Calculated properties

Ba$_{2}$CaPd$_{3}$O$_{6}$ (space group Fmmm) was studied in r2SCAN, where its hole mass (along a) equals 2.2 m_e, its hole mass (along c) equals 4.8 m_e and its hole mass (along b) equals 13 m_e.